First-principles data

At the DFT (PBEsol) level, monoclinic nickel diarsenide (NiAs<sub>2</sub>) (C2/c) (ε_[001] = +3%, uniaxial) shows a lowest zone-center optical phonon frequency (negative if imaginary) of 31.55 1/cm.
At the SevenNet-l3i5 (machine-learned potential) level, tetragonal Zn<sub>6</sub>S<sub>3</sub>Se<sub>2</sub>Te (P4/mmm) shows a lowest zone-center optical phonon frequency (negative if imaginary) of -115.3 1/cm.